[r2SCAN] Nb4SnB3 [No. 194]: permittivity at 633 nm (ε1) = 12, permittivity at 633 nm (ε2) = 21
[r2SCAN] Nb10Ga6N [No. 162]: permittivity at 633 nm (ε1) = 0.84, permittivity at 633 nm (ε2) = 28
[r2SCAN] SrAg6Al6 [Immm]: permittivity at 633 nm (ε1) = -14, permittivity at 633 nm (ε2) = 23
[r2SCAN] Ti2Nb3Mo2 [No. 12]: permittivity at 633 nm (ε1) = -4.4, permittivity at 633 nm (ε2) = 25
[r2SCAN] La2AgAl3 [No. 8]: permittivity at 633 nm (ε1) = 1.2, permittivity at 633 nm (ε2) = 23
[r2SCAN] NbAuAl [P-6m2]: permittivity at 633 nm (ε1) = 4.6, permittivity at 633 nm (ε2) = 23
[r2SCAN] Ca2AgSn5 [I-42m]: permittivity at 633 nm (ε1) = -19, permittivity at 633 nm (ε2) = 27
[r2SCAN] CsSn4O8 [I4/m]: permittivity at 633 nm (ε1) = 1.6, permittivity at 633 nm (ε2) = 0.24
[r2SCAN] RuIrCu [No. 129]: permittivity at 633 nm (ε1) = -17, permittivity at 633 nm (ε2) = 42
[r2SCAN] Sc4TiCo5 [No. 123]: permittivity at 633 nm (ε1) = 11, permittivity at 633 nm (ε2) = 17
[r2SCAN] Zr2Pd9Te [P4/mmm]: permittivity at 633 nm (ε1) = 18, permittivity at 633 nm (ε2) = 30
[r2SCAN] CaPt2In7 [No. 139]: permittivity at 633 nm (ε1) = -10, permittivity at 633 nm (ε2) = 18